Within r²SCAN+rVV10, Al2O3(01-12) (R-3c) on CuGaSe2(101) (I-42d) is found to have a work of separation of 0.445 J/m², a shortest distance across of 1.92 Å and an interface dipole of -0.529 eV. monoclinic hafnium telluride Hf2Te in C2/m, monoclinic was studied in r2SCAN meta-GGA, where its shear modulus equals 42 GPa and its Young's modulus equals 109 GPa. Within r2SCAN meta-GGA, orthorhombic Zr-Ni-Be compound ZrNi2Be3 in Cmmm, orthorhombic is found to have a shear modulus of 82 GPa and a Young's modulus of 209 GPa. Within r²SCAN+rVV10, HfSiO4(101) (I41/amd) on Si(110) (Fd-3m), lattice match 2 is found to have a work of separation of 0.976 J/m², a shortest distance across of 1.75 Å and an interface dipole of -0.898 eV. BaO(100) (Fm-3m) on Si3N4(10-10) (P31c) was studied in r²SCAN+rVV10, where its work of separation equals 2.38 J/m², its shortest distance across equals 1.58 Å and its interface dipole equals -1.35 eV. TaS2(0001) (P63/mmc) on Nb3Au(100) (Pm-3n) was studied in r²SCAN+rVV10, where its work of separation equals 2.38 J/m², its shortest distance across equals 2.40 Å and its contact potential equals 1.51 eV. KF(100) (Fm-3m) on SiC(110) (F-43m) was studied in r²SCAN+rVV10, where its work of separation equals 0.817 J/m², its shortest distance across equals 1.69 Å and its interface dipole equals -3.14 eV. Within r²SCAN+rVV10, CaCl2(010) (Pnnm) on SrY2O4(001) (Pnma) is found to have a work of separation of 0.810 J/m², a shortest distance across of 2.20 Å and an interface dipole of 1.77 eV.